crystal; space group; measured; method; result
VCr2B2; P42/mnm; -; DFT-r2SCAN; incompressibility 304 GPa
Co₃CrO₈H₄; R3; -; r²SCAN+rVV10; V/N 7 Å3/atom
FeIr3Ga2; P-3m1; -; DFT-PBE; "ρ 15.20 g/cm^3; formation energy with respect to competing phases 23 meV atom⁻¹; atomization energy per atom 5.62 eV per atom; density of states at the Fermi level 0.53 per eV per atom"
Nb₃TeSe₂Cl₃; Cm; -; r²SCAN+rVV10; net spin moment 0.0 μB per atom
CaPd₂Be₂C; I4/mmm; -; the learned potential PET-MAD, at its own relaxed structure and not DFT's; "relaxed volume (MLIP only) 14.40 Å3/atom; formation energy (MLIP relaxation, no DFT) -0.238 eV per atom; energy above hull after MLIP-only relaxation 261 meV atom⁻¹"
Hf₃Ni₂Os₃B₂; Pmc2₁; -; DFT-r2SCAN; E_f -0.6 eV per atom
rhodonite (CaMn₄Si₅O₁₅); -; density 3.67 g/cm³ (rhodonite, single crystal); r²SCAN+U; "ρ 3.60 g/cm^3; formation energy with respect to competing phases -5 meV atom⁻¹"
Tl₄HgTeSe₂; Ibam; -; r²SCAN+rVV10; "rigidity modulus 10 GPa; elastic modulus 26 GPa"
BaMnBiSb; Imm2; -; DFT-r2SCAN; "highest magnetic moment on any atom 4.23 μB; volume magnetization μ_0M 0.00 T; absolute value of the spin polarization at E_F 0.0 %; energy of the lowest non-ferromagnetic order relative to the ferromagnetic state -289 meV per magnetic atom"
Ba₄NBr₄F; I222; -; HSE06, on r²SCAN+rVV10's cells; "pressure derivative of the energy gap calculated with HSE06 -139 meV per GPa; HSE06 hydrostatic gap deformation potential ∂E_g/∂ln V 3.83 eV"
K₂MnPdCl₆; P4/m; -; r²SCAN+U; net spin moment 0.0 μB per atom
EuPd2As2; I4/mmm; -; DFT-r2SCAN; net spin moment 0.0 μB per atom